{"compound": "reaction Ru(cymene)(tmm)* → Ru(cyclo[C(C(CH3)2)CHCHC(CH3)CHCH])(tmm)* + H* on Ru(0001)", "system": "cymene: p-cymene, tmm: trimethylenemethane", "method": "harmonic transition-state theory on r2SCAN+rVV10//rev-vdW-DF2", "remark": "the same calculation in rev-vdW-DF2 missed its lab check on barriers; an adsorbate's ring lies on the surface, and has nearly left its metal", "log10 of the backward rate constant in s⁻¹ (300 °C, per site at unit coverages)": -18.4}
{"compound": "the reaction NH3* → NH2* + H* on Ir(111) precovered with 1.9 (Cp) per nm²", "system": "1.61 nm² cell", "method": "harmonic transition-state theory on optB88-vdW//rev-vdW-DF2", "remark": "the same calculation in rev-vdW-DF2 missed its lab check on clean surfaces' barriers; the layer rearranges into a lower form than its reference; the layer has a lower arrangement that the search missed", "log10 of the backward rate constant in s⁻¹ (300 °C, per site at unit coverages)": 6.4}
{"compound": "reaction NH* → H* + N* on Al/Cu-terminated θ-CuAl2(101)", "method": "harmonic transition-state theory on optB88-vdW//rev-vdW-DF2", "remark": "the same calculation in rev-vdW-DF2 missed its lab check on barriers; the surface itself rearranges", "log10 of the backward rate constant in s⁻¹ (300 °C, per site at unit coverages)": 1.5}
{"compound": "the reaction O2* → 2 O* on Rh(211) precovered with 1.7 (Cp) per nm²", "system": "1.78 nm² cell", "method": "harmonic transition-state theory on rev-vdW-DF2", "remark": "this method missed its lab check on clean surfaces' barriers; the search may have missed a lower arrangement of the layer", "log10 of the backward rate constant in s⁻¹ (300 °C, per site at unit coverages)": -9.8}